Computed values

compound & symmetry & system & lab value & functional & remark & CBM effective mass [m_0] \\
\hline
Li₃O₄P & I4/mmm, no. 139 & - & - & PBE+rVV10L & - & 1.06 \\
4H-CSi & - & +1% uniaxial strain parallel to [0001] & unstrained CSi (4H, P63mc): electron mass 0.36 m_e (300 K) & GFN1-xTB (tight binding) & - & 0.54 \\
W2Se3Te & P3m1 & - & - & optB88-vdW & - & 0.46 \\
BaCaSn2O6 & P4/mmm & on the lattice of BaPbSn2O6 & - & PBEsol & - & 0.18 \\
ordered GeSe₀.₅Te₀.₅ & Pmn2₁, no. 31 & - & - & rev-vdW-DF2 & doubtful: the gap is so narrow that the bands may be inverted & 0.24 \\
TiSiC2 & P-4m2 & - & - & PBE & - & 0.51 \\
BaCdOSe & Pm, no. 6 & at the lattice parameters of BaHgOSe & - & r²SCAN & - & 0.32 \\
Al₂BaHfO₆ & P4/mmm, no. 123 & - & - & rSCAN & - & 0.58 \\
MoN₄Zn₃ & P2₁, no. 4 & - & - & GLLB-SC & doubtful & 1.48 \\
ordered WSe₁.₂₅Te₀.₇₅ & Cm, no. 8 & biaxial ε_∥ = +0.8%, (100) plane & - & rev-vdW-DF2 & doubtful & 0.47 \\
HgTe₆Zn₅ & Cm, no. 8 & - & - & PBEsol & - & 0.06 \\
ordered Cd₀.₅Hg₀.₅CaS₂ & P3m1, no. 156 & - & - & PBEsol & - & 0.13 \\
LiBaBiTeO6 & F-43m & - & - & r²SCAN & - & 0.32 \\
CdMn₂O₄ & Fddd, no. 70 & - & - & revTPSS & - & 0.87 \\
AlO₂Rb & Fd3̄m, no. 227 & at the lattice parameters of KAlO₂ & - & PBEsol & - & 0.38 \\
Hg₂Te₃Zn & C2, no. 5 & - & - & PBEsol & - & 0.23 \\